DFT results

Crystal  Symmetry  Case  Functional  Result
inverse spinel magnesium indium oxide  Imma  Ag(Mg), sublattice concentration 1/4  HSE06  theoretical HOMO-LUMO energy gap ΔE_HL 1.396 eV; total magnetic moment per cell 1 Bohr magnetons; maximum site-projected spin moment 0.517 Bohr magnetons
Hg4Zn2Se3Te3  Pm  Bi(Te) (next to 4 Hg), sublattice concentration 1/6  HSE06  theoretical HOMO-LUMO energy gap ΔE_HL 0.000 eV
Ga7P3As2Sb2  Cm  -  HSE06  theoretical HOMO-LUMO energy gap ΔE_HL 0.101 eV
Ga6PAs2Sb3  P3m1  H(i)^×, simulation box of 36 atoms  HSE06  theoretical HOMO-LUMO energy gap ΔE_HL 0.000 eV
Ba3MgFe2O9  P-3m1  Va(O)^× (next to 2 Fe), simulation box of 30 atoms  GAM  theoretical HOMO-LUMO energy gap ΔE_HL 0.086 eV
Rb3PdF5  P4/mbm  O(F) (next to 4 Rb), sublattice concentration 1/20  HSE06  theoretical HOMO-LUMO energy gap ΔE_HL 2.999 eV; total magnetic moment per cell 1 Bohr magnetons; maximum site-projected spin moment 0.743 Bohr magnetons
La6SiGe2Se3  P-1  Sb(Ge), sublattice concentration 1/6  r²SCAN+rVV10  theoretical HOMO-LUMO energy gap ΔE_HL 0.000 eV
In4NP3  Amm2  C substituting for N, 1 in 4  HSE06  theoretical HOMO-LUMO energy gap ΔE_HL 0.000 eV